DFT results

1. alpha-cristobalite SiO2 (101) surface, single silanol coverage 4.9 /nm², reaction O-Co(iPr-amd)* + N2H4 → O-Co(NHNH2)* + HiPr-amd (co-reactant's ligand exchange; following O-H* + Co(iPr-amd)2 → O-Co(iPr-amd)* + HiPr-amd; the grafted Co is bonded to one O and one OH of the surface; iPr-amd = N,N'-diisopropylacetamidinato), 1.63 nm² surface cell: ωB97M-V//r2SCAN+rVV10 (remark: r2SCAN+rVV10 missed its lab check on barriers; the reference surface isn't in its lowest form; the reference surface relaxed to a lower form) E_a from the adsorbed state 0.59 eV, apparent barrier referenced to separated reactants -0.71 eV, reverse activation energy from the adsorbed products 0.31 eV, overall kinetic barrier for reaction and desorption (largest cumulative climb between any state and a later one) 2.11 eV